Crystal & Space group & System & Method & Remark & Result \\
\hline
Ta2VO6 & P42/mnm & Se substituting for O (site 2 of 2), 1 in 24 & DFT (r2SCAN) & not the ground state & calculated largest energy gap near the Fermi level 0.368 eV; calculated gap between the highest occupied and lowest unoccupied levels 0.368 eV \\
Ti6NiAl2 & #189 & - & EV93 & - & DOS near E_F (about ±0.4 eV) 1.084 states/eV per atom \\
Sn2SiGe3 & #119 & - & rev-vdW-DF2 & - & DOS near E_F (about ±0.4 eV) 0.072 states/eV per atom \\
(100)-oriented ZrRu2Si2 surface & #139 & t_film = 8.1 Å & vdW-DF-cx & - & vacuum work function 4.86 eV \\
Ag3SbTe4 & #31 & substitutional Sn on the Sb site (Sn_Sb), 1/4 substitution & optB88-vdW & doubtful: it includes the strain energy of another functional's geometry & ΔE_sub -0.74 eV \\
PdIrTe3 & #36 & - & PET-OMat-S (machine-learned potential) & - & bulk modulus 96 GPa \\
(010)-oriented Ti4Mo surface & #11 & t_film = 8.7 Å & hybrid DFT (HSE06) & - & calculated VBM–CBM gap 0.00 eV \\
Co3Ag2Cu2 & #107 & - & EAM (force field) & - & V/N 13.3 Å^3/atom \\
La5ZnPb3 & #193 & - & SevenNet-0 (machine-learned potential) & - & formation enthalpy -0.57 eV per atom \\
(10-10)-oriented TiMn2O6 surface & #162 & t_film = 16.5 Å & hybrid DFT (HSE06) & not the ground state & VBM depth below vacuum 6.81 eV \\
(11-20)-oriented Mg2YPd4Al surface & #166 & t_film = 6.8 Å & DFT-PBEsol & - & DOS near E_F (about ±0.2 eV) 0.480 states/eV per atom \\
Ta7VC8 & #2 & neutral missing C atom (Va_C) (site 1 of 4), vs. pure elements, 32 atoms/cell & DFT-PBEsol & - & formation enthalpy 0.60 eV \\
monoclinic WO3 & P21/c & Na substituting for W (site 2 of 2), 1 in 8 & DFT (r2SCAN) & - & cell length a 7.628 Å; lattice parameter b 7.539 Å; unit cell dimension c 10.61 Å; mean dopant-site bond length (CN = 6) 2.261 Å; per-atom volume change ΔV/V_0 3.089 % \\
RbKAu2S2 & #38 & - & vdW-DF3-opt1 & doubtful: it includes the strain energy of another functional's geometry & formation enthalpy -0.81 eV per atom \\
tetragonal ADA (H6AsNO4) & - & substitutional S on the N site (S_N), 1/4 substitution & hybrid DFT (HSE06) & - & net spin magnetic moment per cell 1 μB \\
(001)-oriented TaPt8 surface & #139 & t_film = 7.8 Å & DFT (r2SCAN) & - & mean distance to the closest neighbouring atom 2.689 Å; geometric slab thickness excluding atomic radii 5.870 Å; shortest nearest-neighbor distance 2.645 Å \\
Sc2Ge3S3Te3 & #160 & - & r2SCAN+rVV10 & - & cell length a 3.880 Å; unit cell dimension c 63.32 Å \\
ZrTi2MoGe2 & P4mm & - & PET-MAD-S 1.6 (machine-learned potential) & - & bulk modulus 137 GPa \\
La6As2P3S & #2 & - & DFT (r2SCAN) & - & DOS near E_F (about ±0.4 eV) 0.206 states/eV per atom \\
LaPdAuGe2 & P4/nmm & (100) surface, 6.6 Å film & HSE12 & - & calculated VBM–CBM gap 0.00 eV \\
HfZr2Ti2N5 & #107 & - & PBEsol+DMFT & - & max. long-lived d moment (PM state) 0.161 μB; maximum equal-time d-shell moment 1.458 μB \\
(11-20)-oriented CdHg3Se2Te2 surface & #160 & t_film = 6.7 Å & DFT (LDA) & - & conduction band minimum below the vacuum level 4.41 eV \\
In3AlP2Sb2 & #6 & substitutional Se on the P site (Se_P) (next to 1 Al and 3 In), 1/8 substitution & PET-OMAD-S (machine-learned potential) & - & ΔE_sub -0.43 eV \\
lithium metaplumbate & #15 & - & DFT-PBEsol & - & formation enthalpy -1.49 eV per atom \\
Mg3La3PdAu2 & #157 & - & DFT-PBEsol & - & DOS near E_F (about ±0.4 eV) 0.848 states/eV per atom \\
Sc2IrAg & #123 & substitutional Pt on the Ag site (Pt_Ag), 1/8 substitution & SevenNet-0 (machine-learned potential) & - & ΔE_sub -2.09 eV \\
(110)-oriented WMnFeAl surface & #216 & t_film = 6.2 Å & DFT-PBEsol & - & mean distance to the closest neighbouring atom 2.458 Å; geometric slab thickness excluding atomic radii 4.518 Å; shortest nearest-neighbor distance 2.401 Å \\
SrMgHfPt2 & I-4m2 & - & DFT-PBEsol & - & DOS near E_F (about ±0.2 eV) 0.633 states/eV per atom; G_VRH 28.17 GPa; polycrystalline Young's modulus (Hill) 76.78 GPa; C11 117.4 GPa; C12 74.56 GPa; C13 78.50 GPa \\
Ge2BiGaTe5 & R3m & Al substituting for Ge (site 1 of 2), 12.5% Al & DFT (r2SCAN) & - & DOS near E_F (about ±0.4 eV) 0.305 states/eV per atom \\
Fe3N2 & #62 & - & hybrid DFT (HSE06) & - & net spin moment 1.76 μB per atom \\
(100)-oriented ScZr2Zn5 surface & #139 & t_film = 6.6 Å & DFT-PBEsol & - & DOS near E_F (about ±0.2 eV) 0.842 states/eV per atom \\
IrAl3 & #194 & - & DFT (r2SCAN) & - & formation enthalpy -0.74 eV per atom \\